First-principles data

With MS1, we obtain for RbLaTl2I6 (space group R3) a harmonic mean of the directional hole effective masses of 1.019 mₑ.